Simulation summary

- Nb1 O8 Ti3 in P2/m: DFT-PBEsol average volume per atom 11 Å³ per atom
- Re3 S4 Te4 Ti1 in R3m: DFT (LDA) average volume per atom 21 Å³ per atom